Calculated properties

When rhombohedral HfZr4CN4 (R-3m) (+3% biaxial strain in the (11-20) plane) is calculated with MACE-MPA-0 (machine-learned potential), the E_strained − E_unstrained is 31.75 meV per atom and the mean biaxial stress (tension positive) is 13.03 GPa.